DFT results

The reaction Ge-Ge + HCl → Ge-Cl + H-Ge of one molecule with one Ge-Ge bond in non-crystalline GeSe (at one 2.58 Å bond picked for a low transition state, with the attacked Ge bonded to 3 Se and 1 Ge, and the leaving Ge to 1 Se and 2 Ge at angles of 93° and 97° to the bond, with the molecule beside it, before it reacts) was studied in r²SCAN+rVV10 (remark: a learned potential made the glass), where its Bader charge of the attacked Ge equals 0.65 e, its Bader charge of the leaving Ge equals 0.43 e, its Bader charge of the molecule's Cl equals -0.49 e and its Bader charge of the transferred H equals 0.32 e.